Simulation summary

Ti3GeN4O2 (P1, #1) / AM05 / electron effective mass 2.25 m_e
2H-WSSe (P63mc, #186), sheet, 1 layer / r2SCAN meta-GGA / electron effective mass 0.33 m_e
silicon arsenide, sheet / r2SCAN meta-GGA / electron effective mass 0.24 m_e
As2S3 (P-1), sheet, 1 layer / DFT-LDA (remark: doubtful) / electron effective mass 1.47 m_e